First-principles data

| formula | symmetry | method | remark | formation energy per atom [eV atom⁻¹] |
|---|---|---|---|---|
| HfNb2Zr3GeSi2 | Amm2 | r²SCAN+rVV10 | doubtful: it includes the strain energy of another functional's geometry | -0.6 |
| NaLuO2 | R-3m | PBEsol | - | -2.9 |
| GaCu2RhSc4 | R-3m, #166 | PBEsol | - | -0.6 |
| Ag21AlSn2 | Immm | PBEsol | - | 0.0 |
| AlAu2Ag6 | Immm, #71 | HSE06 | - | -0.1 |
| Ga5AlSr4 | Amm2, #38 | SG4 | - | -0.4 |
| LiNa4I5 | Immm, #71 | HSE06 | - | -1.4 |
| In5GaAl2N4P4 | Pm | PBEsol | - | -0.2 |
| RuAsTe | P21/c, #14 | PET-MAD-S 1.6 (machine-learned potential) | - | -0.5 |
| Sn5S6Se4 | C2/m, #12 | r²SCAN+D3(BJ) | - | -0.5 |
| Ag5SnSe6 | C2/m | PBEsol | - | -0.1 |
| Zr5Te4 | I4/m | LDA | doubtful: it includes the strain energy of another functional's geometry | -0.9 |
| BiGaSn6 | P4/mmm, #123 | GAM | doubtful: it includes the strain energy of another functional's geometry | 0.0 |
| CaIrGaAl | C2/m | vdW-DF-cx | doubtful: it includes the strain energy of another functional's geometry | -0.6 |
| Al2W3Nb3 | R32, #155 | r²SCAN | - | -0.1 |
| Bi3Ce2Li6As | Cm, #8 | r²SCAN | doubtful: it includes the strain energy of another functional's geometry | -0.8 |
| InAg3Mg2 | Cmmm, #65 | PET-OMat-S (machine-learned potential) | - | -0.2 |
| InTi3Mg2 | Amm2, #38 | vdW-DF | doubtful: it includes the strain energy of another functional's geometry | 0.1 |
| Pd2Ni2ZrHf2As4 | Fmm2, #42 | optB88-vdW | doubtful: it includes the strain energy of another functional's geometry | -0.6 |
| Al5Ni2La | Immm, #71 | PBEsol | - | -0.6 |
| Sr4IrRuO8 | Cmmm | PBEsol | doubtful | -2.1 |
| Sn2Pd2Te7Se | P1, #1 | MS-B86bl | doubtful: it includes the strain energy of another functional's geometry | -0.2 |
| Cd3Zn2HgO6 | C2/m | PBEsol | - | -1.0 |
| Rh2In5 | C2/m | PBEsol | - | -0.3 |